When CoCuAs2O7 [P1] is calculated with r²SCAN+U and HSE06 (remark: signs depend on the cell's orientation), the piezoelectric strain constant d31 is -1.6 pC/N, the piezoelectric strain constant d32 is 0.2 pC/N, the piezoelectric strain constant d33 is 1.0 pC/N, the piezoelectric strain constant d34 is 4.4 pC/N, the piezoelectric strain constant d35 is -4.2 pC/N and the piezoelectric strain constant d36 is -2.8 pC/N.
When BiAlPt2Hf2 [I-42d] is calculated with DFT-r2SCAN (remark: signs depend on the cell's orientation), the piezoelectric strain constant d14 is -1.0 pC/N and the piezoelectric strain constant d36 is 0.5 pC/N.
When SnCrAsO6 [P4_2nm] is calculated with r²SCAN+U and HSE06 (remark: signs depend on the cell's orientation), the piezoelectric strain constant d15 is 0.0 pC/N, the piezoelectric strain constant d31 is -0.2 pC/N and the piezoelectric strain constant d33 is 0.2 pC/N.
We ran r²SCAN+rVV10 and r²SCAN on MgAl2Te2Se2 [C2] (remark: signs depend on the cell's orientation) and found that its piezoelectric strain constant d14 is 0.2 pC/N, its piezoelectric strain constant d16 is 4.7 pC/N, its piezoelectric strain constant d21 is 4.4 pC/N, its piezoelectric strain constant d22 is -2.1 pC/N, its piezoelectric strain constant d23 is -2.5 pC/N and its piezoelectric strain constant d25 is 2.8 pC/N.